Simulation summary

Crystal  Symmetry  Method  Result
hexagonal ordered Hf₀.₅Zr₀.₅B₂  P6/mmm  r2SCAN  resistivity–mean free path product along the worst axis 27.0 ×10⁻¹⁶ Ω m²
K2Mo4O13  P-1  r²SCAN shifted to the HSE06 gap  real part of the refractive index at 589 nm with the electric field 11° off the b axis 2.06; refractive index at 589 nm for light polarized at 34° to a 2.10; refractive index (589 nm, 52° from c) 2.11
orthorhombic LaYGe₂  Pmc2₁  r2SCAN  magnetization 0.030 T; spin polarisation P(EF) -3 %
C6H6CdN10O2S  P-1  r²SCAN+rVV10  ⟨V_Bader⟩(Cd) 15.3 Å^3; ⟨V_Bader⟩(C) 10.3 Å^3; ⟨V_Bader⟩(O) 19.0 Å^3; ⟨V_Bader⟩(N) 14.0 Å^3; ⟨V_Bader⟩(H) 5.8 Å^3; ⟨V_Bader⟩(S) 4.5 Å^3
orthorhombic Yb₃GeO  Pnma  r2SCAN  Yb–O nearest-neighbor distance 2.36 Å; Yb–Ge nearest-neighbor distance 2.95 Å
monoclinic Na₃In₃CrBr₈  C2/m  r²SCAN+U+rVV10  effective mass of electrons 3.10 m0
YNiRuSi2  I-4m2  r2SCAN  yttrium electric field gradient (Vzz) -2.92 ×10²¹ V/m²; ηQ(Y) 0.00; nickel electric field gradient (Vzz) -1.53 ×10²¹ V/m²; ηQ(Ni) 0.00; Ni quadrupolar coupling constant CQ (absolute value) 6.00 MHz; highest nuclear quadrupole resonance frequency of nickel 3.00 MHz
tetragonal MgMn₅O₈  I4̄m2  r²SCAN+U  elastic stiffness constant C11 287 GPa; elastic stiffness constant C12 79.0 GPa; elastic stiffness constant C13 104 GPa; elastic stiffness constant C33 170 GPa; elastic stiffness constant C44 60.9 GPa; elastic stiffness constant C66 27.3 GPa
C3H10N9NaO5  Pc  r²SCAN+rVV10  occupation n_2p per C atom 2.3; VBM-referenced center of mass of the occupied C 2p partial DOS -5.76 eV; occupation n_2p per O atom 4.9; VBM-referenced center of mass of the occupied O 2p partial DOS -3.59 eV; occupation n_2p per N atom 3.2; VBM-referenced center of mass of the occupied N 2p partial DOS -4.20 eV
tetragonal InPS₄  P4̄2c  r²SCAN+rVV10  effective mass of electrons 0.90 m0
Mg2CoB6  Pbam  r2SCAN  wavelength at the reflectance minimum 420 nm; R_min at the reflectivity dip 39 %
Ca5Sn2  Ibam  r2SCAN  occupation n_5s per Sn atom 1.7; occupied Sn 5s band centre relative to EF -7.34 eV; occupation n_5p per Sn atom 4.4; occupied Sn 5p band centre relative to EF -1.91 eV